First-principles data

| Compound | Theory | Result |
|---|---|---|
| ScAlN2(100) [wurtzite (11-20)]/SrZnO2(001) | r2SCAN+rVV10 | work of separation 2.57 J/m²; shortest distance across 1.76 Å; interface dipole 2.09 eV |
| SrWO4(101)/In2Se3(10-10) | r2SCAN+rVV10 with HSE06 band edges | valence offset (film less substrate) -1.94 eV; conduction offset (film less substrate) 2.15 eV |